Calculated properties

Calculations on HfVCl6 [P-31c] with HSE06 yield a computed electronic band gap of a single layer of 3.28 eV. Calculations on monoclinic GeAsP [C2, monoclinic] with HSE06 yield a computed electronic band gap of a single layer of 2.50 eV. Calculations on rhombohedral Ga2BaBr6 [R3, rhombohedral] with HSE06 yield a computed electronic band gap of a single layer of 4.47 eV. With r2SCAN+rVV10, we obtain for monoclinic mercurous molybdate (Hg2MoO4) [P2_1/c, monoclinic] a computed electronic band gap of a single layer of 3.19 eV and a computed single-layer band gap including spin-orbit interaction of 3.20 eV. With HSE06, we obtain for orthorhombic GePSe [Pnna, orthorhombic] a computed electronic band gap of a single layer of 2.63 eV. Calculations on orthorhombic diphosphorus trisulfide (P2S3) [Pmn2_1, orthorhombic] with HSE06 yield a computed electronic band gap of a single layer of 3.45 eV. Calculations on monoclinic NbCo2Se3 [P2_1/m, monoclinic] with HSE06 yield a computed electronic band gap of a single layer of 0.37 eV. Calculations on monoclinic InBrF [C2/m, monoclinic] with HSE06 yield a computed electronic band gap of a single layer of 3.56 eV. With HSE06, we obtain for TiOI [Pmmn] a computed electronic band gap of a single layer of 1.77 eV. With HSE06, we obtain for monoclinic AgPH2Se2 [C2/m, monoclinic] a computed electronic band gap of a single layer of 2.94 eV. Calculations on orthorhombic LiSb2F7 [Pnma, orthorhombic] with HSE06 yield a computed electronic band gap of a single layer of 5.43 eV. With HSE06, we obtain for triclinic C20H18N4O15P2V4 [P-1, triclinic] a computed electronic band gap of a single layer of 2.81 eV.